With optB86b-vdW, for its lowest face, we obtain for Sr2N [R-3m] an E_surf of 0.43 J/m2 and a work function Φ of 3.32 eV.